crystal; case; functional; remark; stable defect charge at E_F = E_V of 1L-WSe₂ [e]; stable charge state with the Fermi level at the conduction band minimum of monolayer WSe₂ [e]
an O vacancy with added H near the interface of amorphous HfO2 on monolayer WSe2; 2.0 Å into the amorphous HfO2 from interface 1; HSE06+D3(BJ); "one site in one model; shallow levels aren't counted; the passivant doesn't stay bonded at the defect; a nearby site is lower; a lower state of another sort isn't counted; includes a wider rearrangement of the stack"; 3; 1